Simulation summary

Ni₇Li in Fm3̄m, lattice fixed to that of PtNi₇ | PET-OMat-S (machine-learned potential) | lowest q = 0 optical phonon frequency ν_opt (minus sign if imaginary): 122.8 cm^-1
BiTlAg₂Cl₆ in R3, (0001) in-plane biaxial strain of +3%, no out-of-plane cell relaxation | DFT (PBEsol) | lowest q = 0 optical phonon frequency ν_opt (minus sign if imaginary): 11.68 cm^-1 | average high-frequency dielectric constant: 4.324 | mean long-wavelength refractive index: 2.079 | double refraction (n_e − n_o): -0.067